Task: estimate the ωB97X-D3(BJ) result for gaseous Sb(NMe2) (name: (dimethylamido)antimony) (remark: a ground state's spin is unsure).
Answer: antimony–nitrogen distance 2.004 Å

Q: What does ωB97X-D3(BJ) give for gaseous Sb(NH2)2 (name: diamidoantimony)?
A: The distance from central Sb to ligand N is 2.021 Å and the N-Sb-N bond angle is 89 °.